[RPBE//r2SCAN+rVV10] hydroxylated (101) face of α-cristobalite (SiO2) bearing 4.9 Q³ silanols per nm², etch step (*O)3Si(NH2) + HF(g) → (*O)3SiF + NH3(g) (HF replacing NH2), in-plane cell area of 1.63 nm² (remark: not checked against measurements): binding energy of the reactant to the surface (negative if bound) = -0.58 eV, net energy change from isolated reactants to isolated products = -0.84 eV, final-state energy relative to the separated reactants (products still adsorbed) = -0.69 eV, E_des of the gaseous product = -0.15 eV